CdZnS2 in P3m1 was studied in PBE, where its computed E_gap equals 1.45 eV.
CdCu in Pm-3m (+1.5% biaxial strain in the (001) plane) was studied in r²SCAN, where its theoretical density equals 9.283 g/cm³, its nearest-neighbor distance averaged over all atoms equals 2.735 Å, its d_min(Cu–first shell) equals 2.735 Å, its first-shell Cu bond distance (max.) equals 2.735 Å and its strain perpendicular to the (001) plane equals -2.611 %.
FeMnPd6 in Fm-3m was studied in PBEsol, where its computed E_gap equals 0.00 eV.
A15 Cr3Pt in Pm-3n (started as Pm-3n) was studied in PBEsol, where its DOS within ~0.2 eV of EF equals 1.471 states/eV per atom and its E − E(P63/mmc) equals -17.41 meV atom⁻¹.